Computed values

crystal; system; theory; remark; result
the reactant complex of the gas-phase protolysis Ti(N(CH3)2)3Cp + CH3OH → Ti(N(CH3)2)2(CH3O)Cp + HN(CH3)2; singlet; PBE0-D3(BJ)//ωB97X-D3(BJ); not checked against measurements; enthalpy at 298 K relative to the separated reactants -29.1 kJ/mol
hydroxylated wurtzite ZnO(0001) (5.6 bridging OH/nm²); "surface Zn atom (bonded to 3 O, and to N of the adsorbate; 1.4 Å below the adsorbate-free surface's top heavy atom; one of 2 alike) beside intact adsorbed N2H4, adsorbed at a surface density of 0.92 × 10¹⁴ per cm²"; HSE06 ΔSCF on r2SCAN+rVV10 geometries; "the slab has an unscreened polarization field; the slab's own field lowers the top's lines by roughly 0.2 eV against the substrate's; its calibration, in a metal, may not carry over; a bond of the surface opens"; core-level Zn 2p3/2 binding energy (from the vacuum level of the adsorbate-free surface, calibrated to one measured line) 1024.52 eV